DFT results

Formula; Symmetry; Case; Theory; Q_Bader(Pb), q = +1 [e]; Q_Bader(Pb), q = 0 [e]; Q_Bader(Pb), q = -1 [e]
luzonite Ga3AlAs4; P-43m; Pb on Ga's site, an ordered alloy; DFT-r2SCAN; 0.61; 0.59; 0.58